DFT results

a mean-field microkinetic model on rev-vdW-DF2 (worse than guessing on published processes) predicts that thermal ALD of PtSi on Si-terminated PtSi(011) (axes b < a < c) from PtF6, then SiHCl3, then H2 (doses: 10 Pa for 2 s then 100 Pa for 10 s then 100 Pa for 10 s, with 5 s purges) (remark: this model missed its lab check; saturation is unsure, as dense layers rebuild the surface; by-products leave only because the model's crowding weakens their binding; self-limited growth, off the film's composition) has a net number of Pt atoms deposited per unit area per cycle at 400 °C of 0.66 atoms/nm² and a net number of Si atoms deposited per unit area per cycle at 400 °C of 0.00 atoms/nm².